Simulation summary

Q: What does PBE0-D3(BJ)/SMD//B3LYP-D4 with no outer waters give for the aqueous conversion of C4H5O4⁻ (singlet, protonated at carboxyl O) to C4H5O4⁻ (singlet, closed by a hydrogen bond from an acidic OH to another of its oxygens, protonated at carboxyl O) (ligand, in any protonation state: succinate) (remark: not checked against measurements)?
A: The ΔG° at 25 °C is -24.5 kJ mol⁻¹.

Task: estimate the LC-ωPBE-D3(BJ)/SMD//B3LYP-D4 with no outer waters result for the formation of trigonal bipyramidal [Mg(OH)₂(H₂O)₃] (singlet) from distorted octahedral [Mg(OH)₂(H₂O)₄] (singlet) in water (balanced by liquid water) (remark: not checked against measurements).
Answer: ΔG° at 25 °C -17.3 kJ mol⁻¹

Q: What does r²SCAN-D4/SMD//B3LYP-D4 with no outer waters give for the aqueous conversion of [Bi(C3H4N2)(H2O)7]³⁺ (dodecahedral, singlet, ligand bound by 1 ring N, protonated at ring N) to [Bi(C3H4N2)(H2O)8]³⁺ (capped square antiprismatic, singlet, ligand bound by 1 ring N, protonated at ring N) (balanced by liquid water; ligand, in any protonation state: pyrazole) (remark: not checked against measurements)?
A: The ΔG° at 25 °C is 9.4 kJ mol⁻¹.

Task: estimate the LC-ωPBE-D3(BJ)/SMD//B3LYP-D4 with no outer waters result for the aqueous conversion of [Cu(C5HF6O2)(H2O)2] (distorted tetrahedral, singlet, ligand bound by 2 carbonyl O) to [Cu(C5HF6O2)(H2O)3] (seesaw, singlet, ligand bound by 1 carbonyl O) (balanced by liquid water; ligand, in any protonation state: hexafluoroacetylacetonate) (remark: not checked against measurements).
Answer: ΔG° at 25 °C 26.2 kJ mol⁻¹

Task: estimate the LC-ωPBE-D3(BJ)/SMD//B3LYP-D4 with no outer waters result for the aqueous conversion of [Zr(H3SiO4)(OH)3(H2O)2] (distorted octahedral, singlet, ligand bound by 1 O, protonated at O ×3) to [Zr(H3SiO4)(OH)3(H2O)] (trigonal bipyramidal, singlet, ligand bound by 1 O, protonated at O ×3) (balanced by liquid water; ligand, in any protonation state: silicate) (remark: not checked against measurements).
Answer: ΔG° at 25 °C 8.1 kJ mol⁻¹

Task: estimate the PBE0-D3(BJ)/SMD//B3LYP-D4 with no outer waters result for the aqueous conversion of [MoO2(C4H5O6)(OH)(H2O)] (distorted octahedral, singlet, ligand bound by 1 alcohol OH and 1 carboxyl O, protonated at alcohol O, carboxyl O and coordinated alcohol O) to [MoO2(C4H5O6)(OH)(H2O)] (octahedral, singlet, ligand bound by 1 alcohol O and 1 carboxyl O, protonated at alcohol O and carboxyl O ×2) (ligand, in any protonation state: L-tartrate) (remark: not checked against measurements).
Answer: ΔG° at 25 °C 12.4 kJ mol⁻¹

Task: estimate the ωB97M-V/SMD//B3LYP-D4 with no outer waters result for the aqueous conversion of [Sb(C3H2O4)(OH)(H2O)] (seesaw, singlet, ligand bound by 2 carboxyl O) to [Sb(C3H3O4)(OH)2] (trigonal pyramidal, singlet, ligand bound by 1 carboxyl O, protonated at carboxyl O) (balanced by liquid water; ligand, in any protonation state: malonate) (remark: not checked against measurements).
Answer: ΔG° at 25 °C 3.4 kJ mol⁻¹

Task: estimate the r²SCAN-D4/SMD//B3LYP-D4 with no outer waters result for the aqueous conversion of [Pb(NH2OH)(OH)(H2O)4]⁺ (distorted pentagonal pyramidal, singlet, ligand bound by 1 amine N, protonated at O on N) to [Pb(NH2OH)(OH)(H2O)]⁺ (trigonal pyramidal, singlet, ligand bound by 1 amine N, protonated at O on N) (balanced by liquid water; ligand, in any protonation state: hydroxylamine) (remark: not checked against measurements).
Answer: ΔG° at 25 °C -19.2 kJ mol⁻¹

Task: estimate the ωB97M-V/SMD//B3LYP-D4 with no outer waters result for the aqueous conversion of [Co(C4H13N3)(H2O)3]²⁺ (octahedral, quartet, ligand bound by 3 amine N) to [Co(C4H13N3)(H2O)2]²⁺ (trigonal bipyramidal, quartet, ligand bound by 3 amine N) (balanced by liquid water; ligand, in any protonation state: diethylenetriamine) (remark: not checked against measurements).
Answer: ΔG° at 25 °C 5.4 kJ mol⁻¹

Q: What does PBE0-D3(BJ)/SMD//B3LYP-D4 with no outer waters give for the aqueous conversion of [Cu(C7H5O2)(H2O)2] (T-shaped, singlet, ligand bound by 1 carboxyl O) to [Cu(C7H5O2)(H2O)] (linear, singlet, ligand bound by 1 carboxyl O) (balanced by liquid water; ligand, in any protonation state: benzoate) (remark: not checked against measurements)?
A: The ΔG° at 25 °C is -3.6 kJ mol⁻¹.

Q: What does LC-ωPBE-D3(BJ)/SMD//B3LYP-D4 with no outer waters give for the aqueous conversion of [Ga(C4H4O4)(H2O)5]⁺ (octahedral, singlet, ligand bound by 1 carboxyl O) to [Ga(C4H5O4)(OH)(H2O)4]⁺ (octahedral, singlet, ligand bound by 1 carboxyl O, protonated at carboxyl O) (balanced by liquid water; ligand, in any protonation state: succinate) (remark: not checked against measurements)?
A: The ΔG° at 25 °C is -8.7 kJ mol⁻¹.

Task: estimate the PBE0-D3(BJ)/SMD//B3LYP-D4 with no outer waters result for the aqueous conversion of [VO(O2)(OH)(H2O)3] (distorted pentagonal bipyramidal, singlet, ligand bound by 2 O) to [VO(O2)(OH)(H2O)2] (trigonal prismatic, singlet, ligand bound by 2 O) (balanced by liquid water; ligand, in any protonation state: peroxide) (remark: not checked against measurements).
Answer: ΔG° at 25 °C -26.9 kJ mol⁻¹

Q: What does ωB97M-V/SMD//B3LYP-D4 with no outer waters give for the aqueous conversion of [In(C3H5NO2S)(H2O)4]⁺ (distorted octahedral, singlet, ligand bound by 1 amine N and 1 thiol S) to [In(C3H5NO2S)(H2O)5]⁺ (pentagonal bipyramidal, singlet, ligand bound by 1 amine N and 1 thiol S) (balanced by liquid water; ligand, in any protonation state: L-cysteinate) (remark: not checked against measurements)?
A: The ΔG° at 25 °C is 24.9 kJ mol⁻¹.

Q: What does r²SCAN-D4/SMD//B3LYP-D4 with no outer waters give for the aqueous conversion of [VO(C6H5O2)(OH)2] (tetrahedral, singlet, ligand bound by 1 phenolic O, protonated at phenolic O) to [VO(C6H4O2)(OH)(H2O)2] (octahedral, singlet, ligand bound by 2 phenolic O) (balanced by liquid water; ligand, in any protonation state: catecholate) (remark: not checked against measurements)?
A: The ΔG° at 25 °C is 8.8 kJ mol⁻¹.

Q: What does r²SCAN-D4/SMD//B3LYP-D4 with no outer waters give for the aqueous conversion of [MoCl3(OH)2(H2O)]⁻ (octahedral, triplet) to [MoOCl3(H2O)]⁻ (square pyramidal, singlet) (balanced by liquid water) (remark: not checked against measurements)?
A: The ΔG° at 25 °C is 42.2 kJ mol⁻¹.

Q: What does r²SCAN-D4/SMD//B3LYP-D4 with no outer waters give for the aqueous conversion of [Cu(C3H2O4)(OH)(H2O)2]⁻ (square pyramidal, doublet, ligand bound by 2 carboxyl O) to [Cu(C3H2O4)(OH)(H2O)3]⁻ (square pyramidal, doublet, ligand bound by 1 carboxyl O) (balanced by liquid water; ligand, in any protonation state: malonate) (remark: not checked against measurements)?
A: The ΔG° at 25 °C is 24.8 kJ mol⁻¹.

Q: What does ωB97M-V/SMD//B3LYP-D4 with no outer waters give for the aqueous conversion of [NbO(OH)4(H2O)]⁻ (distorted octahedral, singlet) to [NbO(OH)4]⁻ (square pyramidal, singlet) (balanced by liquid water) (remark: not checked against measurements)?
A: The ΔG° at 25 °C is -2.8 kJ mol⁻¹.

Task: estimate the r²SCAN-D4/SMD//B3LYP-D4 with no outer waters result for the aqueous conversion of [Cu(C2H4NO2)(OH)(H2O)2] (square pyramidal, doublet, ligand bound by 1 amine N and 1 carboxyl O) to [Cu(C2H4NO2)(OH)(H2O)] (square planar, doublet, ligand bound by 1 amine N and 1 carboxyl O) (balanced by liquid water; ligand, in any protonation state: glycinate) (remark: not checked against measurements).
Answer: ΔG° at 25 °C -0.7 kJ mol⁻¹

Task: estimate the PBE0-D3(BJ)/SMD//B3LYP-D4 with no outer waters result for the aqueous conversion of [AlF3(OH)]⁻ (tetrahedral, singlet) to [AlF3(OH)(H2O)]⁻ (trigonal bipyramidal, singlet) (balanced by liquid water) (remark: not checked against measurements).
Answer: ΔG° at 25 °C 30.0 kJ mol⁻¹

Q: What does ωB97M-V/SMD//B3LYP-D4 with no outer waters give for the aqueous conversion of [Cu(C2H4NO2)2(H2O)] (square pyramidal, doublet, ligand bound by 2 amine N and 2 carboxyl O) to [Cu(C2H4NO2)2] (square planar, doublet, ligand bound by 2 amine N and 2 carboxyl O) (balanced by liquid water; ligand, in any protonation state: glycinate) (remark: not checked against measurements)?
A: The ΔG° at 25 °C is 1.9 kJ mol⁻¹.

Q: What does PBE0-D3(BJ)/SMD//B3LYP-D4 with no outer waters give for the aqueous conversion of [Ca(C2O4)(H2O)6] (dodecahedral, singlet, ligand bound by 2 carboxyl O) to [Ca(C2O4)(H2O)4] (octahedral, singlet, ligand bound by 2 carboxyl O) (balanced by liquid water; ligand, in any protonation state: oxalate) (remark: not checked against measurements)?
A: The ΔG° at 25 °C is -7.2 kJ mol⁻¹.

Task: estimate the r²SCAN-D4/SMD//B3LYP-D4 with no outer waters result for the aqueous conversion of [Al(C6H13NO4)(OH)(H2O)4]²⁺ (octahedral, singlet, ligand bound by 1 carboxyl O, protonated at alcohol O ×2 and amine N) to [Al(C6H12NO4)(H2O)3]²⁺ (octahedral, singlet, ligand bound by 1 alcohol OH, 1 amine N and 1 carboxyl O, protonated at alcohol O and coordinated alcohol O) (balanced by liquid water; ligand, in any protonation state: bicinate) (remark: not checked against measurements).
Answer: ΔG° at 25 °C 7.9 kJ mol⁻¹

Q: What does r²SCAN-D4/SMD//B3LYP-D4 with no outer waters give for the aqueous conversion of [Pb(C6H4N3)(H2O)5]⁺ (roughly pentagonal pyramidal, singlet, ligand bound by 1 ring N) to [Pb(C6H4N3)(H2O)4]⁺ (square pyramidal, singlet, ligand bound by 1 ring N) (balanced by liquid water; ligand, in any protonation state: benzotriazole) (remark: not checked against measurements)?
A: The ΔG° at 25 °C is -8.1 kJ mol⁻¹.

Task: estimate the LC-ωPBE-D3(BJ)/SMD//B3LYP-D4 with no outer waters result for the aqueous conversion of [Zr(C2O4)2(H2O)4] (square antiprismatic, singlet, ligand bound by 4 carboxyl O) to [Zr(C2O4)2(H2O)3] (capped octahedral, singlet, ligand bound by 4 carboxyl O) (balanced by liquid water; ligand, in any protonation state: oxalate) (remark: not checked against measurements).
Answer: ΔG° at 25 °C 6.0 kJ mol⁻¹